tetragonal ZrO2 (P42/nmc) whose cation sites are 12.5% Al and 6.25% Si and whose O sites are 3.12% vacant for charge compensation, zero stress, one Zr26Al4Si2O62 special quasirandom structure (SQS)
functional: HSE06 on r²SCAN+rVV10 geometries
remark: not checked against measurements; the polar phase is strongly distorted
offset of the highest occupied level from that of the polar Pca2_1 phase, aligned at the anions: -0.04 eV
anion-aligned conduction band edge, with the polar Pca21 phase's conduction band edge as zero: 0.40 eV

tetragonal HfO2:Te (P42/nmc, Te at 6.25% of cations), zero stress, one Hf30Te2O64 special quasirandom structure (SQS)
functional: HSE06 on r²SCAN+rVV10 geometries
remark: not checked against measurements; the tetragonal cell is distorted, and is tetragonal only on average
offset of the highest occupied level from that of the polar Pca2_1 phase, aligned at the anions: -0.35 eV
anion-aligned conduction band edge, with the polar Pca21 phase's conduction band edge as zero: -0.19 eV

tetragonal Hf0.5Zr0.5O2:Ge (P42/nmc, Ge at 6.25% of cations), zero stress, one Hf15Zr15Ge2O64 special quasirandom structure (SQS)
functional: HSE06 on r²SCAN+rVV10 geometries
remark: not checked against measurements
offset of the highest occupied level from that of the polar Pca2_1 phase, aligned at the anions: -0.08 eV
anion-aligned conduction band edge, with the polar Pca21 phase's conduction band edge as zero: 0.31 eV

P21/c-phase Hf0.25Zr0.75O2 with an uncompensated oxygen-vacancy concentration of 6.25% of oxygen sites, zero stress, one Zr24Hf8O60 special quasirandom structure (SQS)
functional: HSE06 on r²SCAN+rVV10 geometries
remark: not checked against measurements
offset of the highest occupied level from that of the polar Pca2_1 phase, aligned at the anions: 0.04 eV
anion-aligned conduction band edge, with the polar Pca21 phase's conduction band edge as zero: -0.17 eV

germanium-doped Hf0.5Zr0.5O2, monoclinic P21/c polymorph, 18.8% cation-site doping, zero stress, one Hf13Zr13Ge6O64 special quasirandom structure (SQS)
functional: HSE06 on r²SCAN+rVV10 geometries
remark: not checked against measurements; the polar phase is strongly distorted; the monoclinic phase is strongly distorted
offset of the highest occupied level from that of the polar Pca2_1 phase, aligned at the anions: 0.04 eV
anion-aligned conduction band edge, with the polar Pca21 phase's conduction band edge as zero: 0.03 eV

t-ZrO2:Er (P42/nmc) with 12.5% Er on the cation sublattice and 3.12% charge-compensating V_O on the O sublattice, zero stress, one Zr28Er4O62 special quasirandom structure (SQS)
functional: HSE06 on r²SCAN+rVV10 geometries
remark: not checked against measurements; a more distorted form of the stress-free polar phase is lower; 4f levels left out
offset of the highest occupied level from that of the polar Pca2_1 phase, aligned at the anions: -0.03 eV
anion-aligned conduction band edge, with the polar Pca21 phase's conduction band edge as zero: 0.59 eV

Pbcn-phase HfO2 with Al and Ta substituting 6.25% and 6.25% of the cations, respectively, zero stress, one Hf28Al2Ta2O64 special quasirandom structure (SQS)
functional: HSE06 on r²SCAN+rVV10 geometries
remark: not checked against measurements
offset of the highest occupied level from that of the polar Pca2_1 phase, aligned at the anions: -0.27 eV
anion-aligned conduction band edge, with the polar Pca21 phase's conduction band edge as zero: 0.04 eV

t-phase (P42/nmc) Hf0.5Zr0.5O2 with an uncompensated O-vacancy concentration of 3.12% of O sites, zero stress, one Hf16Zr16O62 special quasirandom structure (SQS)
functional: HSE06 on r²SCAN+rVV10 geometries
remark: not checked against measurements
offset of the highest occupied level from that of the polar Pca2_1 phase, aligned at the anions: 0.52 eV
anion-aligned conduction band edge, with the polar Pca21 phase's conduction band edge as zero: 0.08 eV

antipolar orthorhombic (Pbca) HfO2 with Nb on 6.25% of the cation sites and N on 3.12% of the anion sites, stress-free, one quasi-random Hf30Nb2O62N2 cell
functional: HSE06 on r²SCAN+rVV10 geometries
remark: not checked against measurements
offset of the highest occupied level from that of the polar Pca2_1 phase, aligned at the anions: 0.13 eV
anion-aligned conduction band edge, with the polar Pca21 phase's conduction band edge as zero: -0.10 eV

antipolar Pbca phase of ZrO2 with 6.25% Te substitution on the cation sublattice, zero stress, one Zr30Te2O64 special quasirandom structure (SQS)
functional: HSE06 on r²SCAN+rVV10 geometries
remark: not checked against measurements
offset of the highest occupied level from that of the polar Pca2_1 phase, aligned at the anions: 0.03 eV
anion-aligned conduction band edge, with the polar Pca21 phase's conduction band edge as zero: -0.20 eV

monoclinic (P21/c) ZrO2 with Co on 9.38% of the cation sites and compensating vacancies on 4.69% of the O sites, stress-free, one quasi-random Zr29Co3O61 cell
functional: HSE06 on r²SCAN+rVV10 geometries
remark: not checked against measurements
offset of the highest occupied level from that of the polar Pca2_1 phase, aligned at the anions: -0.04 eV
anion-aligned conduction band edge, with the polar Pca21 phase's conduction band edge as zero: -0.07 eV

antipolar orthorhombic (Pbca) HfO2 with Ce on 6.25% of the cation sites, stress-free, one quasi-random Hf30Ce2O64 cell
functional: HSE06 on r²SCAN+rVV10 geometries
remark: not checked against measurements
offset of the highest occupied level from that of the polar Pca2_1 phase, aligned at the anions: -0.11 eV
anion-aligned conduction band edge, with the polar Pca21 phase's conduction band edge as zero: 0.02 eV

monoclinic (P21/c) Hf0.5Zr0.5O2 with Al on 12.5% of the cation sites and Nb on 12.5% of the cation sites, stress-free, one quasi-random Hf12Zr12Al4Nb4O64 cell
functional: HSE06 on r²SCAN+rVV10 geometries
remark: not checked against measurements
offset of the highest occupied level from that of the polar Pca2_1 phase, aligned at the anions: 0.02 eV
anion-aligned conduction band edge, with the polar Pca21 phase's conduction band edge as zero: -0.17 eV

monoclinic (P21/c) Hf0.5Zr0.5O2 with Gd on 6.25% of the cation sites and compensating vacancies on 1.56% of the O sites, stress-free, one quasi-random Hf15Zr15Gd2O63 cell
functional: HSE06 on r²SCAN+rVV10 geometries
remark: not checked against measurements; 4f levels left out
offset of the highest occupied level from that of the polar Pca2_1 phase, aligned at the anions: 0.05 eV
anion-aligned conduction band edge, with the polar Pca21 phase's conduction band edge as zero: 0.49 eV

tetragonal ZrO2 (P42/nmc) whose cation sites are 3.12% Al and 3.12% Sc and whose O sites are 1.56% vacant for charge compensation, zero stress, one Zr30AlScO63 special quasirandom structure (SQS)
functional: HSE06 on r²SCAN+rVV10 geometries
remark: not checked against measurements
offset of the highest occupied level from that of the polar Pca2_1 phase, aligned at the anions: -0.10 eV
anion-aligned conduction band edge, with the polar Pca21 phase's conduction band edge as zero: 0.42 eV

tetragonal (P42/nmc) HfO2 with Mg on 3.12% of the cation sites and compensating vacancies on 1.56% of the O sites, stress-free, one quasi-random Hf31MgO63 cell
functional: HSE06 on r²SCAN+rVV10 geometries
remark: not checked against measurements
offset of the highest occupied level from that of the polar Pca2_1 phase, aligned at the anions: -0.08 eV
anion-aligned conduction band edge, with the polar Pca21 phase's conduction band edge as zero: 0.58 eV

antipolar Pbca phase of HfO2 with 12.5% cation-site Al and 6.25% anion-site F substitution, zero stress, one Hf28Al4O60F4 special quasirandom structure (SQS)
functional: HSE06 on r²SCAN+rVV10 geometries
remark: not checked against measurements; a more distorted form of the stress-free polar phase is lower
offset of the highest occupied level from that of the polar Pca2_1 phase, aligned at the anions: 0.04 eV
anion-aligned conduction band edge, with the polar Pca21 phase's conduction band edge as zero: -0.20 eV

antipolar Pbca-Hf0.5Zr0.5O2 with 9.38% of the host cations replaced by beryllium and 4.69% of the oxygen sites left vacant to compensate, zero stress, one Zr15Hf14Be3O61 special quasirandom structure (SQS)
functional: HSE06 on r²SCAN+rVV10 geometries
remark: not checked against measurements
offset of the highest occupied level from that of the polar Pca2_1 phase, aligned at the anions: -0.06 eV
anion-aligned conduction band edge, with the polar Pca21 phase's conduction band edge as zero: -0.15 eV

P21/c monoclinic phase of ZrO2 with Bi dopants at 12.5% of cation sites and charge-neutralizing O vacancies at 3.12% of sites, zero stress, one Zr28Bi4O62 special quasirandom structure (SQS)
functional: HSE06 on r²SCAN+rVV10 geometries
remark: not checked against measurements; the monoclinic phase is strongly distorted
offset of the highest occupied level from that of the polar Pca2_1 phase, aligned at the anions: 0.15 eV
anion-aligned conduction band edge, with the polar Pca21 phase's conduction band edge as zero: 0.16 eV

monoclinic (P21/c) ZrO2 with Bi on 18.8% of the cation sites and compensating vacancies on 4.69% of the O sites, stress-free, one quasi-random Zr26Bi6O61 cell
functional: HSE06 on r²SCAN+rVV10 geometries
remark: not checked against measurements; a more distorted form of the stress-free polar phase is lower
offset of the highest occupied level from that of the polar Pca2_1 phase, aligned at the anions: 0.20 eV
anion-aligned conduction band edge, with the polar Pca21 phase's conduction band edge as zero: -0.19 eV

tetragonal (P42/nmc) HfO2 with La on 6.25% of the cation sites and Mo on 3.12% of the cation sites, stress-free, one quasi-random Hf29La2MoO64 cell
functional: HSE06 on r²SCAN+rVV10 geometries
remark: not checked against measurements; the tetragonal cell is distorted, and is tetragonal only on average
offset of the highest occupied level from that of the polar Pca2_1 phase, aligned at the anions: 0.00 eV
anion-aligned conduction band edge, with the polar Pca21 phase's conduction band edge as zero: 0.29 eV

Cd-doped Pbcn HfO2 (9.38 cat.% Cd) with compensating O vacancies on 4.69% of O sites, zero stress, one Hf29Cd3O61 special quasirandom structure (SQS)
functional: HSE06 on r²SCAN+rVV10 geometries
remark: not checked against measurements
offset of the highest occupied level from that of the polar Pca2_1 phase, aligned at the anions: -0.29 eV
anion-aligned conduction band edge, with the polar Pca21 phase's conduction band edge as zero: -0.29 eV

HfO2, antipolar o-phase (Pbca), W on 12.5% and compensating vacancies on 6.25% of cation sites, zero stress, one Hf26W4O64 special quasirandom structure (SQS)
functional: HSE06 on r²SCAN+rVV10 geometries
remark: not checked against measurements
offset of the highest occupied level from that of the polar Pca2_1 phase, aligned at the anions: 0.02 eV
anion-aligned conduction band edge, with the polar Pca21 phase's conduction band edge as zero: -0.40 eV

P21/c monoclinic phase of ZrO2 with Dy dopants at 12.5% of cation sites and charge-neutralizing O vacancies at 3.12% of sites, zero stress, one Zr28Dy4O62 special quasirandom structure (SQS)
functional: HSE06 on r²SCAN+rVV10 geometries
remark: not checked against measurements; a more distorted form of the stress-free polar phase is lower; 4f levels left out
offset of the highest occupied level from that of the polar Pca2_1 phase, aligned at the anions: -0.05 eV
anion-aligned conduction band edge, with the polar Pca21 phase's conduction band edge as zero: 0.05 eV